[PBEsol] CuAl (space group C2/m), Si on Al's site, the 2d Al site, cell with β = 125° (remark: not checked against measurements): formation energy relative to that of Si's most stable site (extreme Cu-rich limit, where a native defect costs no energy) = 0.00 eV, formation energy relative to that of Si's most stable site (extreme Al-rich limit, where a native defect costs no energy) = 0.15 eV, formation energy relative to that of Si's most stable site (chemical potentials midway between their two extremes) = 0.00 eV
[RPBE] Al3Sc (space group Pm-3m), Si_Al (remark: not checked against measurements): formation energy relative to that of Si's most stable site (extreme Al-rich limit, where a native defect costs no energy) = 0.00 eV, formation energy relative to that of Si's most stable site (extreme Sc-rich limit, where a native defect costs no energy) = 0.00 eV, formation energy relative to that of Si's most stable site (chemical potentials midway between their two extremes) = 0.00 eV
[PBEsol] Al3Nb (space group I4/mmm), Si_Al, Wyckoff position 2b (Al), D0_22 phase (remark: not checked against measurements): formation energy relative to that of Si's most stable site (extreme Al-rich limit, where a native defect costs no energy) = 0.04 eV, formation energy relative to that of Si's most stable site (extreme Nb-rich limit, where a native defect costs no energy) = 0.04 eV, formation energy relative to that of Si's most stable site (chemical potentials midway between their two extremes) = 0.04 eV
[r2SCAN] Al3Zr (space group I4/mmm), Si_Al, Al on 4e sites, Al3Zr prototype (D0_23) (remark: not checked against measurements): formation energy relative to that of Si's most stable site (extreme Al-rich limit, where a native defect costs no energy) = 0.00 eV, formation energy relative to that of Si's most stable site (extreme Zr-rich limit, where a native defect costs no energy) = 0.00 eV, formation energy relative to that of Si's most stable site (chemical potentials midway between their two extremes) = 0.00 eV